Calculated properties

formula & system & theory & remark & result \\
\hline
reaction Ru(cymene)(chd)* + O* → Ru(chd)* + cyclo[C(CH(CH3)2)CHCHC(CH3)(O)CHCH]* on Ru(10-15) precovered with 5.9 O per nm² & 1.69 nm² cell, chd: 1,3-cyclohexadiene, cymene: p-cymene & harmonic transition-state theory on optB88-vdW//rev-vdW-DF2 & the same calculation in rev-vdW-DF2 missed its lab check on clean surfaces' barriers; the layer rearranges into a higher form than its reference, and a lower one may exist; an adsorbate's ring lies on the surface, and has nearly left its metal; an adsorbed state may be short-lived; it may split as it lands; the search may have missed a lower arrangement of the layer; an earlier saddle may be higher; may be too fast, as any rise to the separated fragments isn't counted & log10(k$_f$/s⁻¹) at 200 °C, per site at unit coverages -8.0; log10(k$_f$/s⁻¹) at 300 °C, per site at unit coverages -4.4; log10(k$_f$/s⁻¹) at 400 °C, per site at unit coverages -1.8 \\
the reaction HCOOH* → CHOH* + O* on Mo(321) precovered with 1.2 PhEt per nm² & 1.67 nm² cell, PhEt: ethylbenzene & harmonic transition-state theory on rev-vdW-DF2 & this method missed its lab check on clean surfaces' barriers & log10 of the forward rate constant in s⁻¹ at 200 °C 8.7; log10 of the forward rate constant in s⁻¹ at 300 °C 9.5; log10 of the forward rate constant in s⁻¹ at 400 °C 10.0; common logarithm of the rate constant of the back reaction in s⁻¹ per site, at 300 °C and unit coverages -1.3 \\
reaction Ir(CH2CHCHCH2)(Cp)* → Ir(CH2CHCHCH2)* + (Cp)* on Ir(211) precovered with 7.7 CO per nm² & surface cell area 1.82 nm² & harmonic transition-state theory on optB88-vdW//rev-vdW-DF2 & the same calculation in rev-vdW-DF2 missed its lab check on clean surfaces' barriers; the barrier may be too high, as the path starts above the reactants' lowest state; DFT didn't follow the whole path; may be too fast, as any rise to the separated fragments isn't counted & log10 of the forward rate constant in s⁻¹ at 200 °C -8.9; log10 of the forward rate constant in s⁻¹ at 300 °C -5.2; log10 of the forward rate constant in s⁻¹ at 400 °C -2.6; decadic logarithm of the reactive sticking coefficient at 300 °C in the absence of blocking by the layer -0.1 \\